{"formula": "Ca2AuZn", "sg": "Amm2", "xc": "r2SCAN meta-GGA", "lightness (L*)": 85, "CIELAB a*": 4, "b* (CIELAB color)": 12, "CIELAB chroma": 13}
{"formula": "rhombohedral Rb3LaCl6", "sg": "R-3, rhombohedral", "xc": "r2SCAN+rVV10", "dNN(La–Cl) [angstrom]": 2.78, "dNN(Rb–Cl) [angstrom]": 3.20}
{"formula": "tetragonal Sm2CoGa8", "sg": "P4/mmm, tetragonal", "xc": "r2SCAN meta-GGA", "spectral reflectance R(λ) at 450 nm [%]": 60, "spectral reflectance R(λ) at 550 nm [%]": 61, "spectral reflectance R(λ) at 633 nm [%]": 65, "spectral reflectance R(λ) at 650 nm [%]": 64}
{"formula": "monoclinic vanadium(III) oxyfluoride (VOF)", "sg": "P21, monoclinic", "xc": "r2SCAN+U", "bulk-to-shear modulus ratio": 2.43, "longitudinal wave speed cL [km/s]": 7.77, "transverse wave speed cT [km/s]": 4.01, "Debye-averaged speed of sound [km/s]": 4.49, "ΘD [K]": 601, "minimum lattice thermal conductivity [W m-1 K-1]": 1.8}
{"formula": "CsPu3F9", "sg": "Amm2", "xc": "r2SCAN meta-GGA", "electron effective mass along the b axis [m_e]": 6.2, "electron mass parallel to the a-axis [m_e]": 18}
{"formula": "tetragonal SrMgAu2Si", "sg": "I-4m2, tetragonal", "xc": "r2SCAN meta-GGA", "shear modulus of elasticity [GPa]": 23.7, "tensile modulus [GPa]": 64.4, "Poisson coefficient": 0.36, "density [g/cm³]": 8.19, "incompressibility K [GPa]": 74.8, "Ranganathan–Ostoja-Starzewski anisotropy index": 0.44}
{"formula": "orthorhombic LuCoGe2", "sg": "Cmcm, orthorhombic", "xc": "r2SCAN meta-GGA", "modulus of the cobalt nuclear quadrupole coupling e²Qq/h [MHz]": 3.00, "maximum cobalt nuclear quadrupole resonance (NQR) frequency [MHz]": 0.643}
{"formula": "orthorhombic Sr2Ir3As4", "sg": "Fmmm, orthorhombic", "xc": "r2SCAN meta-GGA", "Ir 5d electron count per atom (filled states)": 8.0, "band center ε_5d − EF of occupied Ir states [eV]": -3.56, "As 4s electron count per atom (filled states)": 1.8, "band center ε_4s − EF of occupied As states [eV]": -11.57, "As 4p electron count per atom (filled states)": 3.7, "band center ε_4p − EF of occupied As states [eV]": -3.98}
{"formula": "trigonal Li2Hf(BO3)2", "sg": "P-3, trigonal", "xc": "r2SCAN+rVV10", "atomic volume [Å³/atom]": 10.6}
{"formula": "tetragonal TiZn2In", "sg": "P4/mmm, tetragonal", "xc": "r2SCAN meta-GGA", "modulus of the zinc nuclear quadrupole coupling e²Qq/h [MHz]": 13.4, "maximum zinc nuclear quadrupole resonance (NQR) frequency [MHz]": 4.01, "EFG tensor eigenvalue Vzz for In [×10²¹ V/m²]": 13.0, "EFG asymmetry parameter η at the In site": 0.00, "modulus of the indium nuclear quadrupole coupling e²Qq/h [MHz]": 243, "maximum indium nuclear quadrupole resonance (NQR) frequency [MHz]": 40.5}
{"formula": "tetragonal GdTc2P2", "sg": "I4/mmm, tetragonal", "xc": "r2SCAN meta-GGA", "mean imaginary part of the interband dielectric function from 800 to 2500 nm": 23}
{"formula": "Rb4Ge3B6O17", "sg": "Cc", "xc": "r2SCAN + SOC", "hole-band spin splitting [meV]": 0.00, "conduction band spin-splitting energy [meV]": 0.00}
{"formula": "monoclinic Dy(NO3)3", "sg": "P21/c, monoclinic", "xc": "r2SCAN+rVV10", "bulk modulus K [GPa]": 28}
{"formula": "monoclinic Pd8Au3", "sg": "C2/m, monoclinic", "xc": "r2SCAN meta-GGA", "magnetic moment [Bohr magnetons per atom]": 0.17}
{"formula": "monoclinic Mn5Pd6Ge", "sg": "C2/m, monoclinic", "xc": "r2SCAN meta-GGA", "free-carrier plasma frequency [eV]": 3.55, "Fermi-surface rms average of vF [×10⁵ m/s]": 4.78, "ρλ [×10⁻¹⁶ Ω m²]": 20.3, "minimum plasma frequency [eV]": 2.77, "maximum Drude plasma frequency [eV]": 4.73, "ρλ along the most favorable axis [×10⁻¹⁶ Ω m²]": 12.2}
{"formula": "monoclinic Li3ScRh2O6", "sg": "C2/m, monoclinic", "xc": "r2SCAN meta-GGA", "pressure coefficient of the band gap dE_g/dP [meV/GPa]": 18.3, "theoretical hydrostatic deformation potential of the gap (dE_g/dlnV) [eV]": -2.24, "theoretical volume deformation potential of the minimum direct band gap [eV]": -1.79, "incompressibility K [GPa]": 122}
{"formula": "triclinic K4U5O15(TeO3)2", "sg": "P-1, triclinic", "xc": "r2SCAN shifted to the HSE06 gap", "photon energy hν at the 1 per micron onset of direct absorption [eV]": 3.86, "theoretical absorption onset energy minus bandgap [eV]": 0.07, "photon energy hν at the 10 per micron onset of direct absorption [eV]": 4.65, "optical absorption coefficient for vertical transitions at a wavelength of 589 nm [per μm]": 0.00, "theoretical maximum power conversion efficiency of a 0.5 μm thick solar cell from direct absorption [%]": 0.2}
{"formula": "monoclinic MgAl2TeS6", "sg": "C2/c, monoclinic", "xc": "r2SCAN meta-GGA", "11 component of the elastic stiffness tensor in Voigt notation [GPa]": 99.4, "12 component of the elastic stiffness tensor in Voigt notation [GPa]": 33.7, "13 component of the elastic stiffness tensor in Voigt notation [GPa]": 33.0, "22 component of the elastic stiffness tensor in Voigt notation [GPa]": 78.4, "23 component of the elastic stiffness tensor in Voigt notation [GPa]": 35.6, "33 component of the elastic stiffness tensor in Voigt notation [GPa]": 109}
{"formula": "monoclinic Tl2Cr2SnSe6", "sg": "C2/m, monoclinic", "xc": "r2SCAN+rVV10", "centre of gravity of the occupied Sn 5s states with respect to the top of the valence band [eV]": -8.02, "Sn 5p electron count per atom (filled states)": 2.0, "Se 4p electron count per atom (filled states)": 4.6, "centre of gravity of the occupied Se 4p states with respect to the top of the valence band [eV]": -2.84}
{"formula": "monoclinic TlSr2PuBr8", "sg": "P2/m, monoclinic", "xc": "r2SCAN+rVV10", "me* at 19° from [10−1] [m_e]": 16}
{"formula": "tetragonal Mg4NiZn3", "sg": "P4/mmm, tetragonal", "xc": "r2SCAN meta-GGA", "Ni 3d electron count per atom (filled states)": 9.1, "band center ε_3d − EF of occupied Ni states [eV]": -1.57, "Zn 3d electron count per atom (filled states)": 10, "band center ε_3d − EF of occupied Zn states [eV]": -7.71}
{"formula": "CsAuSnS3", "sg": "C2/m", "xc": "r2SCAN+rVV10", "distance to the convex hull [meV atom⁻¹]": 23, "E_coh [eV atom⁻¹]": 3.62, "density [g/cm³]": 4.99, "SOC-corrected formation energy [eV atom⁻¹]": -0.729}
{"formula": "rhombohedral Pu2Br4F", "sg": "R-3m, rhombohedral", "xc": "r2SCAN+U", "dNN(Pu–F) [angstrom]": 2.26, "dNN(Pu–Br) [angstrom]": 3.10}
{"formula": "Tl2TcI4Br2", "sg": "C2/m", "xc": "r2SCAN+rVV10", "average atomic basin volume of thallium from Bader analysis [Å³]": 32.0, "average atomic basin volume of technetium from Bader analysis [Å³]": 15.0, "average atomic basin volume of iodine from Bader analysis [Å³]": 40.9, "average atomic basin volume of bromine from Bader analysis [Å³]": 33.0}